CoNiSi₂ in Pmn2₁, ε_biax = -1.5% in the (100) plane, all other strains zero by PBEsol => density of states within about 0.2 eV of the Fermi energy 0.337 states/eV per atom
ordered PtPdGe₀.₅Si₁.₅ in Pm, (001) plane strained biaxially by -1% by PBE => density of states within about 0.2 eV of the Fermi energy 0.259 states/eV per atom, total energy per atom referenced to zero strain 2.204 meV/atom, average of the two in-plane principal stresses (tension taken as positive) -2.247 GPa
VZrC₂ in P4/mmm, constrained to the HfZrC₂ lattice by PBE => density of states within about 0.2 eV of the Fermi energy 0.595 states/eV per atom, mean Fermi speed 3.391 10⁵ m/s, spin polarisation in the vicinity of the Fermi level 14.76 %, VRH shear modulus G 114.0 GPa, aggregate Young's modulus Y (VRH) 262.9 GPa, elastic stiffness c11 302.6 GPa
W₂CoNi in Pmmm, (001) plane strained biaxially by +2.25% by PBE => density of states within about 0.2 eV of the Fermi energy 0.767 states/eV per atom, mean Fermi speed 3.597 10⁵ m/s, total energy per atom referenced to zero strain 21.65 meV/atom, average of the two in-plane principal stresses (tension taken as positive) 11.55 GPa
silicon carbide in P6₃/mmc, uniaxial strain ∥ [11-20]: -2% by LDA => density of states within about 0.2 eV of the Fermi energy 0.111 states/eV per atom, total energy per atom referenced to zero strain 6.057 meV/atom, uniaxial stress σ (positive in tension) -11.84 GPa
NbSnTe4, sheet by r2SCAN => density of states within about 0.2 eV of the Fermi energy 0.277 states/eV per atom
Ru₄BiP in P4mm by LAK => density of states within about 0.2 eV of the Fermi energy 0.879 states/eV per atom
Ge, sheet by optB86b-vdW => density of states within about 0.2 eV of the Fermi energy 0.189 states/eV per atom